DFT results

r2SCAN+rVV10//rev-vdW-DF2 run on MoO2(NH2)* → MoO2(NH)* + H* on the Mo/N-terminated β-Mo2N(001) surface (remark: this method puts whole depositions too far uphill) finished: reaction energy E_rxn, non-interacting separate adsorbates = 0.13 eV